With r²SCAN molecular dynamics, we obtain for the recoil ejection of O from the surface of fluorinated bixbyite In2O3(111), with 10.1 F per nm² (T = 0 K, cell area A = 1.78 nm², E_recoil = 7.199 eV, outward and ⊥ surface, O bound to 3 substrate In atoms, height −1.27 Å relative to the topmost atom, single trajectory) a rise of the O (at 5.89 fs) of 0.54 Å, a rise of the O (at 12.62 fs) of 1.07 Å, a rise of the O (at 19.97 fs) of 1.50 Å, a rise of the O (at 32.21 fs) of 2.02 Å, a rise of the O (at 47.99 fs) of 2.51 Å and a rise of the O (at 68.99 fs) of 3.01 Å. With r²SCAN molecular dynamics, we obtain for the recoil ejection of O from the surface of Pt(111), with a quarter layer of O in fcc hollows (2×2) (individual trajectory of oxygen recoiling perpendicularly outward from the very top of the slab, initial kinetic energy 4.428 eV, 3 O–Pt bonds to the surface, 0 K, 1.07 nm² cell) a rise of the O (at 7.76 fs) of 0.53 Å, a rise of the O (at 18.26 fs) of 1.05 Å, a rise of the O (at 34.55 fs) of 1.56 Å and a rise of the O (at 55.55 fs) of 2.02 Å. With r²SCAN molecular dynamics, we obtain for the recoil ejection of O from the surface of initially bare Al(110), then modified (added O: 4.4 per nm²) (kick along the outward normal to the O atom, which has 2 O-Al bonds to the surface and is outermost, 0.90 nm² cell at 0 K, one trajectory after a recoil of 10.63 eV) a rise of the O (at 62.41 fs) of 3.57 Å, a rise of the O (at 79.08 fs) of 4.06 Å and a rise of the O (at 100.08 fs) of 4.56 Å. Calculations on the recoil ejection of O from the surface of monolayer of MoS2, then modified (S replaced by 2 O: 2.9 per nm²) (T = 0 K, cell area A = 1.40 nm², E_recoil = 7.327 eV, outward and ⊥ surface, outermost O bound to 1 surface Mo, single trajectory) with r²SCAN molecular dynamics yield a rise of the O (at 6.16 fs) of 0.53 Å, a rise of the O (at 14.32 fs) of 1.05 Å, a rise of the O (at 25.3 fs) of 1.56 Å, a rise of the O (at 39.79 fs) of 2.04 Å and a rise of the O (at 60.45 fs) of 2.55 Å.